Calculated properties

Compound, Space group, Case, Method, Remark, Calculated band gap [eV]
tetragonal TiInAuCu₂Se₄, P4̄2m, -, DFT-HSE06, -, 1.9
tetragonal PdBaSiGe₂, I4mm, "(001)-plane biaxial strain: +2.25%, cell clamped out of plane", WC, -, 0.0
orthorhombic Pd₂RhNiMg₄Sb₄, I222, using the Mg₄NiRhCo₂Sb₄ cell parameters, DFT-HSE06, -, 0.0
orthorhombic Pd₅Re, Cmmm, "(001)-plane biaxial strain: +2.4%, cell clamped out of plane", DFT-r2SCAN, -, 0.0
monoclinic Sn₃SSeTe, C2, "C2 chemical order, 71% hetero-pairs", DFT-HSE06, -, 0.2
tetragonal NbHf₄N₄, I4/m, -, DFT-PBEsol, -, 0.0
orthorhombic PbSnGe₄Si₁₀, Amm2, (010) plane strained biaxially by +1.5%, WC, -, 0.2
tetragonal Ag₃Mn, I4/mmm, -, PBEsol+DMFT, not the ground state, 0.0